low-density a-InGaZnO$_4$ (ρ = 5.53 g/cm³), O atom (neighbours Ga at 1.98 Å (which has 4 O), Zn at 2.01 Å (4 O), In at 2.09 Å (5 O), Zn at 2.22 Å (5 O); 2.31 Å from the defect) at an O vacancy holding one H (charge -1; as H on metal; the missing O was bonded to 2 In and 1 Ga; nearest metals In at 1.4 Å, In at 2.1 Å, Ga at 2.7 Å, Ga at 3.2 Å and Zn at 3.2 Å); r²SCAN (remark: not checked against measurements; a learned potential made the glass; it may ionize in a larger cell; metals trap two of the electrons, and in HSE06 such forms are almost never as stable as charge +1; without the cell's charged background, about 0.2 eV higher per unit of positive charge; with the core hole its sign may differ); initial-state chemical shift of the O 1s binding energy from its mean in the defect-free film: -0.28 eV; initial-state O 1s core-level binding energy shift relative to the same atom in the defect-free structure: -0.47 eV